Task: estimate the optB88-vdW result for Hf2InC MAX phase (remark: doubtful: it includes the strain energy of another functional's geometry).
Answer: E_f -0.77 eV atom⁻¹

Task: estimate the PBE result for ZnGePAs [R3m] (-1% biaxial strain in the (0001) plane).
Answer: near-Fermi-level density of states (DOS, window half-width ≈ 0.2 eV) 0.223 states/eV per atom, average electron speed at the Fermi level 4.471 10⁵ m/s, strain-induced change in total energy 2.116 meV per atom and direction-averaged in-plane stress σip (positive for tension) -1.440 GPa